DFT (r2SCAN) run on rhombohedral intermetallic Nb₂V₃Fe [R-3m], ε_biax = -3% in the (0001) plane finished: cell length a = 4.871 Å, unit-cell edge length c = 12.31 Å, crystallographic density D_x = 7.767 g cm⁻³, mean nearest-neighbour distance = 2.584 Å, smallest first-neighbour distance of iron = 2.488 Å, first-shell Fe bond distance (max.) = 2.488 Å
DFT (r2SCAN) run on tetragonal Mg₂SiO₄ [I-42d] finished: crystallographic density D_x = 3.007 g cm⁻³, mean nearest-neighbour distance = 1.732 Å, cell length a = 6.928 Å, unit-cell edge length c = 6.474 Å, shortest Mg–X distance (X any atom) = 1.968 Å; vs measured: Mg2SiO4 (Pnma): density = 3.2 g/cm³ (theoretical density)
DFT (LDA) run on TlCdPCl6 [P312] finished: atomic volume = 27 Å³ per atom
r2SCAN+D3(BJ) run on hexagonal WMoS₄ (tungsten molybdenum sulfide) [P-6m2] finished: atomic volume = 18 Å³ per atom
PET-OMat-S (machine-learned potential) run on rhombohedral RhAl₃S₆ (rhodium aluminum sulfide) [R-3] finished: modulus of rigidity (Hill average) = 51.26 GPa, modulus of elasticity (Hill average) = 128.0 GPa, c11 = 165.7 GPa, c12 = 49.52 GPa, c13 = 50.33 GPa, c33 = 135.2 GPa
r2SCANh run on NaBeP [P4/nmm] finished: atomic volume = 16 Å³ per atom
DFT (r2SCAN) run on monoclinic intermetallic Ir₂Cu₂Ag [C2/m] finished: crystallographic density D_x = 14.87 g cm⁻³, mean nearest-neighbour distance = 2.644 Å, cell length a = 4.699 Å, lattice constant b = 2.714 Å, unit-cell edge length c = 10.96 Å, angle β between the conventional lattice vectors a and c = 98.19 deg
DFT-PBEsol run on orthorhombic Ag₂CdSiS₂Te₂ [Fmm2] finished: compression modulus = 55 GPa